{"formula": "double perovskite Sr2MgUO6", "xc": "GW (G0W0@r²SCAN)", "calculated Eg (direct) [eV]": 4.30, "calculated energy gap including spin-orbit interaction [eV]": 4.01, "calculated minimum vertical band gap in the presence of SOC [eV]": 4.01}
{"formula": "Pt2AgIn2", "sg": "P4/mbm, #127", "xc": "r2SCAN meta-GGA", "EFG tensor eigenvalue Vzz for Pt [×10²¹ V/m²]": -7.94, "Pt quadrupolar asymmetry parameter ηQ": 0.31}